DFT results

Compound & Space group & Method & Volume per atom [Å³ per atom] \\
\hline
Ni2O(SO4) & C2/m & r2SCAN+U & 12.1 \\